p(2×2) asymmetric-dimer reconstruction of clean Si(100), surface Si atom (bonded to 3 Si, and to C of the adsorbate; 0.3 Å below the adsorbate-free surface's top heavy atom) beside reacted BMe3 (split into C2H6B (on Si) and CH3 (on Si)), coverage 0.85 per nm² | HSE06 ΔSCF on r²SCAN+rVV10 geometries (remark: its lab check passed, but had no case like this; other products may be lower) | binding energy E<sub>b</sub> of the silicon 2p3/2 level with respect to the vacuum level of the surface without adsorbates (calibrated to one measured line): 104.39 eV | Si 2p3/2 binding energy shift relative to the substrate peak: 0.10 eV